## GaIn₂AsSb₂ in P3m1, under an applied pressure of 3 GPa
RPBE results
atomic volume: 31.0 Å^3/atom

## Bi₂Na in Fd3̄m
LDA results
bulk modulus B: 38 GPa